Calculations on α-Ta2C in P-3m1 (-4.5% biaxial strain parallel to (10-10)) with DFT (LDA) (remark: doubtful) yield an avg. Fermi velocity v_F of 4.078 10⁵ m/s.

With vdW-DF-cx, we obtain for In2Bi in Fm-3m (remark: doubtful) an avg. Fermi velocity v_F of 5.434 10⁵ m/s.

With DFT (PBEsol), we obtain for NiPd2Fe in P4/mmm (-1% biaxial strain parallel to (001)) (remark: doubtful) an avg. Fermi velocity v_F of 2.825 10⁵ m/s.

Calculations on Mo2GaC in P-6m2 (under +2.25% shear between [1-100] and [11-20]) with DFT (r2SCAN) yield an avg. Fermi velocity v_F of 3.805 10⁵ m/s, a total energy per atom referenced to zero strain of 1.882 meV/atom and a τ_shear of 1.843 GPa.

Calculations on LaYAl2 in Fm-3m with DFT (PBEsol) (remark: doubtful) yield an avg. Fermi velocity v_F of 5.252 10⁵ m/s.

With DFT (r2SCAN), we obtain for MgSc2Rh in P4/mmm (remark: doubtful) an avg. Fermi velocity v_F of 3.415 10⁵ m/s.

Calculations on Au2NiSn in P4/mmm with hybrid DFT (HSE06) (remark: doubtful) yield an avg. Fermi velocity v_F of 7.995 10⁵ m/s.

With DFT (PBEsol), we obtain for ordered InAs0.5P0.5 in P4/mmm (under +0.75% shear between [001] and [110]) (remark: doubtful) an avg. Fermi velocity v_F of 6.791 10⁵ m/s.

Calculations on Ni3Fe in I4/mmm with DFT (r2SCAN) yield an avg. Fermi velocity v_F of 2.829 10⁵ m/s, a spin polarization around the Fermi energy of -67.59 %, a Hill shear modulus of 98.52 GPa, an E_VRH of 255.5 GPa, a C11 of 286.1 GPa and a C12 of 172.2 GPa.

Calculations on TaCu in Pm-3m with hybrid DFT (HSE06) (remark: doubtful) yield an avg. Fermi velocity v_F of 4.152 10⁵ m/s.

With DFT (LDA), we obtain for TaN in P63/mmc (remark: doubtful) an avg. Fermi velocity v_F of 3.988 10⁵ m/s.

With DFT (PBEsol), we obtain for PtPdCdIn in Pmmm (remark: doubtful) an avg. Fermi velocity v_F of 7.552 10⁵ m/s.

With DFT (PBEsol), we obtain for FeCoPtNi in Pmmm (+1% biaxial strain in the (001) plane) (remark: doubtful) an avg. Fermi velocity v_F of 3.564 10⁵ m/s.

With DFT (PBEsol), we obtain for L12 Pt3Ag (uniaxial [110] strain of +1%) an avg. Fermi velocity v_F of 4.297 10⁵ m/s, a total energy per atom referenced to zero strain of 0.748 meV/atom and a uniaxial stress (tension positive) of 1.693 GPa.

With hybrid DFT (HSE06), we obtain for BaSn2 in P6/mmm (remark: doubtful) an avg. Fermi velocity v_F of 5.695 10⁵ m/s.

Calculations on L12 VRh3 (+0.8% biaxial strain parallel to (001)) with MS-PBEl yield an avg. Fermi velocity v_F of 5.089 10⁵ m/s, a total energy per atom referenced to zero strain of 3.505 meV/atom and a half-trace of the in-plane stress tensor (compression negative) of 3.765 GPa.